{"compound": "a 6-atom Mg cluster on Rh(111)", "system": "lowest form found, unreacted with the surface", "method": "r²SCAN+rVV10", "remark": "this method missed its lab check; a larger cell may hold a lower, longer shape; the program warned about an electronic state; the slab's magnetism may be an artefact", "cluster binding energy per atom vs. separated adatoms on the surface (positive = bound) [eV]": -0.05, "detachment energy of one atom to an isolated adatom [eV]": -0.07, "E_f/atom, referenced to the bulk metal [eV]": -0.96, "mean adsorption energy per atom relative to free atoms (positive = exothermic) [eV]": 2.78, "reaction energy for dissociation into adsorbed fragments of 4 and 2 atoms [eV]": -0.07, "reaction energy for dissociation into adsorbed fragments of 3 and 3 atoms [eV]": -0.21}
{"compound": "5-atom rhenium nucleus on the clean MgO(100) surface", "system": "most stable cluster geometry obtained, surface reaction not included", "method": "r²SCAN+rVV10", "remark": "this method missed its lab check", "cluster binding energy per atom vs. separated adatoms on the surface (positive = bound) [eV]": 3.23, "detachment energy of one atom to an isolated adatom [eV]": 4.35, "E_f/atom, referenced to the bulk metal [eV]": 3.59, "mean adsorption energy per atom relative to free atoms (positive = exothermic) [eV]": 4.37, "reaction energy for dissociation into adsorbed fragments of 3 and 2 atoms [eV]": 5.89}
{"compound": "4-atom silver nucleus on the clean RuO2(110) surface", "system": "most stable cluster geometry obtained, surface reaction not included", "method": "GGA-PBEsol", "remark": "the same calculation in r2SCAN+rVV10 missed its lab check; the slab's magnetism may be an artefact", "cluster binding energy per atom vs. separated adatoms on the surface (positive = bound) [eV]": 0.74, "detachment energy of one atom to an isolated adatom [eV]": 1.00, "E_f/atom, referenced to the bulk metal [eV]": 0.71, "mean adsorption energy per atom relative to free atoms (positive = exothermic) [eV]": 2.38, "reaction energy for dissociation into adsorbed fragments of 2 and 2 atoms [eV]": 0.66}
{"compound": "SiO2(101)-supported Pd_2 (α-cristobalite phase, 2.4 –OSiMe3 and 2.4 –OH per nm² of surface)", "system": "most stable cluster geometry obtained, surface reaction not included", "method": "r²SCAN+rVV10", "remark": "this method missed its lab check; may include a change of the surface itself; an atom lies within the surface; rests on an intact structure that is metastable against reacting with the surface", "cluster binding energy per atom vs. separated adatoms on the surface (positive = bound) [eV]": 0.14, "detachment energy of one atom to an isolated adatom [eV]": 0.28, "mean adsorption energy per atom relative to free atoms (positive = exothermic) [eV]": 2.02}
{"compound": "a 6-atom Sn cluster on β-Si3N4(10-10) with 4.5 NH2 and 4.5 NH per nm²", "system": "lowest form found, unreacted with the surface", "method": "rev-vdW-DF2", "remark": "the same calculation in r2SCAN+rVV10 missed its lab check; may include a change of the surface itself", "cluster binding energy per atom vs. separated adatoms on the surface (positive = bound) [eV]": 1.49, "detachment energy of one atom to an isolated adatom [eV]": 1.87}
{"compound": "a 6-atom Nb cluster on bare θ-TaN(0001), ending in Ta", "system": "lowest form found, unreacted with the surface", "method": "RPBE", "remark": "the same calculation in r2SCAN+rVV10 missed its lab check; a larger cell may hold a lower, longer shape", "cluster binding energy per atom vs. separated adatoms on the surface (positive = bound) [eV]": 0.52, "detachment energy of one atom to an isolated adatom [eV]": 0.61, "E_f/atom, referenced to the bulk metal [eV]": 0.27, "mean adsorption energy per atom relative to free atoms (positive = exothermic) [eV]": 6.12, "reaction energy for dissociation into adsorbed fragments of 4 and 2 atoms [eV]": 0.21, "reaction energy for dissociation into adsorbed fragments of 3 and 3 atoms [eV]": 0.51}
{"compound": "a 4-atom Mg cluster on TiN(111), with a full layer of O in the places of the next N", "system": "lowest form found, unreacted with the surface", "method": "GGA-PBEsol", "remark": "the same calculation in r2SCAN+rVV10 missed its lab check; an idealized termination", "cluster binding energy per atom vs. separated adatoms on the surface (positive = bound) [eV]": -0.38, "detachment energy of one atom to an isolated adatom [eV]": -0.80, "E_f/atom, referenced to the bulk metal [eV]": -0.53, "mean adsorption energy per atom relative to free atoms (positive = exothermic) [eV]": 2.25, "reaction energy for dissociation into adsorbed fragments of 2 and 2 atoms [eV]": -0.48}
{"compound": "5-atom Au cluster on hydroxylated monoclinic HfO2(-111), with 2.3 terminal OH and 2.3 bridging OH per nm²", "system": "most stable cluster geometry obtained, surface reaction not included", "method": "r²SCAN+rVV10", "remark": "this method missed its lab check", "cluster binding energy per atom vs. separated adatoms on the surface (positive = bound) [eV]": 1.31, "detachment energy of one atom to an isolated adatom [eV]": 0.84, "E_f/atom, referenced to the bulk metal [eV]": 1.23, "mean adsorption energy per atom relative to free atoms (positive = exothermic) [eV]": 2.59, "reaction energy for dissociation into adsorbed fragments of 3 and 2 atoms [eV]": 0.84}
{"compound": "3-atom antimony cluster supported on hydroxylated α-Al2O3(0001) bearing 15.3 bridging OH per square nanometre", "system": "most stable cluster geometry obtained, surface reaction not included", "method": "rev-vdW-DF2", "remark": "the same calculation in r2SCAN+rVV10 missed its lab check; the flat form isn't level", "cluster binding energy per atom vs. separated adatoms on the surface (positive = bound) [eV]": 1.59, "detachment energy of one atom to an isolated adatom [eV]": 2.12, "mean adsorption energy per atom relative to free atoms (positive = exothermic) [eV]": 2.20}
{"compound": "Bi_3 cluster on the clean W-terminated WC(0001) surface", "system": "most stable cluster geometry obtained, surface reaction not included", "method": "GGA-PBEsol", "remark": "the same calculation in r2SCAN+rVV10 missed its lab check", "cluster binding energy per atom vs. separated adatoms on the surface (positive = bound) [eV]": 0.11, "detachment energy of one atom to an isolated adatom [eV]": 0.29, "mean adsorption energy per atom relative to free atoms (positive = exothermic) [eV]": 4.54}
{"compound": "4-atom Zn cluster on bare β-Mo2N(001)", "system": "most stable cluster geometry obtained, surface reaction not included", "method": "RPBE", "remark": "the same calculation in r2SCAN+rVV10 missed its lab check; a much lower form may have been missed; a cluster fell apart in this method; the heaped form may be barely stable, or a saddle", "cluster binding energy per atom vs. separated adatoms on the surface (positive = bound) [eV]": 0.09, "detachment energy of one atom to an isolated adatom [eV]": 0.35, "E_f/atom, referenced to the bulk metal [eV]": -0.17, "mean adsorption energy per atom relative to free atoms (positive = exothermic) [eV]": 0.92, "reaction energy for dissociation into adsorbed fragments of 2 and 2 atoms [eV]": 1.10}
{"compound": "6-atom rhenium nucleus on the clean ZrN(100) surface", "system": "most stable cluster geometry obtained, surface reaction not included", "method": "RPBE", "remark": "the same calculation in r2SCAN+rVV10 missed its lab check; the program warned about an electronic state", "cluster binding energy per atom vs. separated adatoms on the surface (positive = bound) [eV]": 1.73, "detachment energy of one atom to an isolated adatom [eV]": 1.78, "E_f/atom, referenced to the bulk metal [eV]": 1.90, "mean adsorption energy per atom relative to free atoms (positive = exothermic) [eV]": 5.14, "reaction energy for dissociation into adsorbed fragments of 4 and 2 atoms [eV]": 3.11, "reaction energy for dissociation into adsorbed fragments of 3 and 3 atoms [eV]": 4.09}
{"compound": "Pd_2 on H-terminated Si(100)-(2×1), one H per dimer atom", "system": "putative global minimum, including any reaction with the surface", "method": "GGA-PBEsol", "remark": "the same calculation in r2SCAN+rVV10 missed its lab check; an atom lies within the surface; it reacts with the surface, and a lower structure may well be missing", "cluster binding energy per atom vs. separated adatoms on the surface (positive = bound) [eV]": -0.11, "E_f/atom, referenced to the bulk metal [eV]": 0.20, "mean adsorption energy per atom relative to free atoms (positive = exothermic) [eV]": 4.24}
{"compound": "2-atom Zn nanocluster on the adsorbate-free NiSi(010) surface (Pnma, b the shortest lattice vector)", "system": "putative global minimum, including any reaction with the surface", "method": "r²SCAN+rVV10", "remark": "this method missed its lab check; it reacts with the surface, and a lower structure may well be missing; the thin slab distorts; the surface is metastable, as it has a lower form", "cluster binding energy per atom vs. separated adatoms on the surface (positive = bound) [eV]": -0.03, "E_f/atom, referenced to the bulk metal [eV]": -0.36, "mean adsorption energy per atom relative to free atoms (positive = exothermic) [eV]": 2.04}